Simulation summary

Crystal; Symmetry; Theory; Remark; Mixing energy relative to Zn2SnGeN4 and Mg2SnGeN4 in the Pc structure [meV atom⁻¹]
triclinic ordered Mg0.75Zn0.25Sn0.5Ge0.5N2; P1, no. 1; PW91; doubtful: it includes the strain energy of another functional's geometry; -3.483